Simulation summary

## ZrFe4B [P6/mmm]
r²SCAN results
Im ε_inter at ħω = 3 eV: 16
Im ε_inter at ħω = 5 eV: 8.4

## rhombohedral Ca₃Pt₇Au₂ [R-3m, no. 166]
r²SCAN results
Im ε_inter at ħω = 0.5 eV: 76
Im ε_inter at ħω = 0.75 eV: 32
Im ε_inter at ħω = 1 eV: 38
Im ε_inter at ħω = 1.25 eV: 49
Im ε_inter at ħω = 1.5 eV: 36
Im ε_inter at ħω = 2 eV: 22

## Sc7Ir2S2 [Imm2]
r²SCAN results
Im ε_inter at ħω = 0.5 eV: 52
Im ε_inter at ħω = 0.75 eV: 41
Im ε_inter at ħω = 1 eV: 35
Im ε_inter at ħω = 1.25 eV: 27
Im ε_inter at ħω = 1.5 eV: 20
Im ε_inter at ħω = 2 eV: 13

## orthorhombic NbPtTe₅ [Cmcm, no. 63]
r²SCAN+rVV10 results
Im ε_inter at ħω = 0.5 eV: 31
Im ε_inter at ħω = 0.75 eV: 26
Im ε_inter at ħω = 1 eV: 23
Im ε_inter at ħω = 1.25 eV: 23
Im ε_inter at ħω = 1.5 eV: 14
Im ε_inter at ħω = 2 eV: 13

## orthorhombic In₃Ga₄Sn [Pmmn, no. 59]
r²SCAN results
Im ε_inter at ħω = 3 eV: 8.1
Im ε_inter at ħω = 5 eV: 1.7

## tetragonal LaZn₆Ga₂ [P4/mmm, no. 123]
r²SCAN results
Im ε_inter at ħω = 0.5 eV: 45
Im ε_inter at ħω = 0.75 eV: 45
Im ε_inter at ħω = 1 eV: 45
Im ε_inter at ħω = 1.25 eV: 44
Im ε_inter at ħω = 1.5 eV: 40
Im ε_inter at ħω = 2 eV: 33

## trigonal Ba₃Mg₂Ag₄Zn₂ [P-3m1, no. 164]
r²SCAN results
Im ε_inter at ħω = 3 eV: 3.3
Im ε_inter at ħω = 5 eV: 2.4

## tetragonal CaPd₄Si₄ [P4₂/nmc, no. 137]
r²SCAN results
Im ε_inter at ħω = 3 eV: 11
Im ε_inter at ħω = 5 eV: 6.6

## monoclinic LiSbPo₂ [C2/c, no. 15]
r²SCAN+rVV10 results
Im ε_inter at ħω = 0.5 eV: 33
Im ε_inter at ħω = 0.75 eV: 33
Im ε_inter at ħω = 1 eV: 36
Im ε_inter at ħω = 1.25 eV: 35
Im ε_inter at ħω = 1.5 eV: 26
Im ε_inter at ħω = 2 eV: 36

## hexagonal LaPt₃Cu₂ [P6/mmm, no. 191]
r²SCAN results
Im ε_inter at ħω = 3 eV: 12
Im ε_inter at ħω = 5 eV: 5.7

## Ba3SrAl8 [R3m]
r²SCAN results
Im ε_inter at ħω = 3 eV: 12
Im ε_inter at ħω = 5 eV: 4.6

## orthorhombic La₂In₃ [Fdd2, no. 43]
r²SCAN results
Im ε_inter at ħω = 0.5 eV: 50
Im ε_inter at ħω = 0.75 eV: 35
Im ε_inter at ħω = 1 eV: 32
Im ε_inter at ħω = 1.25 eV: 32
Im ε_inter at ħω = 1.5 eV: 28
Im ε_inter at ħω = 2 eV: 18

## trigonal V₃W₂Cr₄ [P-3m1, no. 164]
r²SCAN results
Im ε_inter at ħω = 0.5 eV: 66
Im ε_inter at ħω = 0.75 eV: 53
Im ε_inter at ħω = 1 eV: 39
Im ε_inter at ħω = 1.25 eV: 37
Im ε_inter at ħω = 1.5 eV: 35
Im ε_inter at ħω = 2 eV: 28

## orthorhombic ZrPd₆Zn₅ [Cmmm, no. 65]
r²SCAN results
Im ε_inter at ħω = 3 eV: 16
Im ε_inter at ħω = 5 eV: 6.8

## tetragonal MnCuZn₂ [P4/mmm, no. 123]
r²SCAN results
Im ε_inter at ħω = 3 eV: 9.0
Im ε_inter at ħω = 5 eV: 6.1

## cubic Sc₂Ir₂O₇ [Fd-3m, no. 227]
r²SCAN results
Im ε_inter at ħω = 0.5 eV: 19
Im ε_inter at ħω = 0.75 eV: 7.5
Im ε_inter at ħω = 1 eV: 3.7
Im ε_inter at ħω = 1.25 eV: 1.2
Im ε_inter at ħω = 1.5 eV: 1.0
Im ε_inter at ħω = 2 eV: 0.12

## monoclinic Pd₃Au₂In₂ [C2/m, no. 12]
r²SCAN results
Im ε_inter at ħω = 3 eV: 9.8
Im ε_inter at ħω = 5 eV: 6.1

## tetragonal ordered CaIn₄.₅Ga₀.₅ [P4/mmm, no. 123]
r²SCAN results
Im ε_inter at ħω = 0.5 eV: 168
Im ε_inter at ħω = 0.75 eV: 131
Im ε_inter at ħω = 1 eV: 91
Im ε_inter at ħω = 1.25 eV: 56
Im ε_inter at ħω = 1.5 eV: 38
Im ε_inter at ħω = 2 eV: 15

## orthorhombic Cu₂GeTe₃ [Imm2, no. 44]
r²SCAN+rVV10 results
Im ε_inter at ħω = 0.5 eV: 12
Im ε_inter at ħω = 0.75 eV: 11
Im ε_inter at ħω = 1 eV: 11
Im ε_inter at ħω = 1.25 eV: 13
Im ε_inter at ħω = 1.5 eV: 9.5
Im ε_inter at ħω = 2 eV: 6.4

## tetragonal Ca₂Ag₃Al₅ [P-4m2, no. 115]
r²SCAN results
Im ε_inter at ħω = 3 eV: 10
Im ε_inter at ħω = 5 eV: 3.6

## monoclinic PdAu₈Al₂ [C2/m, no. 12]
r²SCAN results
Im ε_inter at ħω = 3 eV: 8.2
Im ε_inter at ħω = 5 eV: 5.4

## SrAg2Au3 [P6/mmm]
r²SCAN results
Im ε_inter at ħω = 0.5 eV: 36
Im ε_inter at ħω = 0.75 eV: 24
Im ε_inter at ħω = 1 eV: 17
Im ε_inter at ħω = 1.25 eV: 16
Im ε_inter at ħω = 1.5 eV: 17
Im ε_inter at ħω = 2 eV: 6.5

## monoclinic MoNi₂Pt₂ [C2/m, no. 12]
r²SCAN results
Im ε_inter at ħω = 3 eV: 22
Im ε_inter at ħω = 5 eV: 6.9

## tetragonal Ba₂PdZn₇ [P-4m2, no. 115]
r²SCAN results
Im ε_inter at ħω = 3 eV: 6.6
Im ε_inter at ħω = 5 eV: 4.6